{"compound": "CsCuO", "space_group": "I4/mmm", "system": "temperature: 300", "method": "r2SCAN+U", "c-axis lattice thermal conductivity at 300 K from the Boltzmann transport equation with r2SCAN+U [W/m-K]": 1.35}
{"compound": "SrCu₁₀O₆", "space_group": "Pnna", "system": "temperature: 300", "method": "r2SCAN+U", "c-axis lattice thermal conductivity at 300 K from the Boltzmann transport equation with r2SCAN+U [W/m-K]": 1.12}
{"compound": "Cd₂NiO₄", "space_group": "P4₁22", "system": "temperature: 300", "method": "r2SCAN+U", "c-axis lattice thermal conductivity at 300 K from the Boltzmann transport equation with r2SCAN+U [W/m-K]": 4.46}
{"compound": "Ag₇Mg₃Co₇Pt₃Au₆O₂₆", "space_group": "R3", "system": "temperature: 300, grain: 50", "method": "r2SCAN+U", "c-axis lattice thermal conductivity at 300 K from the Boltzmann transport equation with r2SCAN+U [W/m-K]": 14.88, "ratio of polycrystalline (50 nm grains) to single-crystal lattice thermal conductivity at 300 K in r2SCAN+U [%]": 36}
{"compound": "Mo2O3(PO4)2", "space_group": "Fmm2", "system": "temperature: 300", "method": "r2SCAN+U", "c-axis lattice thermal conductivity at 300 K from the Boltzmann transport equation with r2SCAN+U [W/m-K]": 1.07}
{"compound": "Al2WO6", "space_group": "P42/mnm", "system": "temperature: 300, grain: 20", "method": "r2SCAN+U", "c-axis lattice thermal conductivity at 300 K from the Boltzmann transport equation with r2SCAN+U [W/m-K]": 14.37}
{"compound": "hexagonal delafossite copper scandium oxide", "system": "temperature: 300", "method": "r2SCAN+U", "c-axis lattice thermal conductivity at 300 K from the Boltzmann transport equation with r2SCAN+U [W/m-K]": 37.42}
{"compound": "K₄Cu₂O₃", "space_group": "P1̄", "system": "temperature: 300", "method": "r2SCAN+U", "c-axis lattice thermal conductivity at 300 K from the Boltzmann transport equation with r2SCAN+U [W/m-K]": 0.73}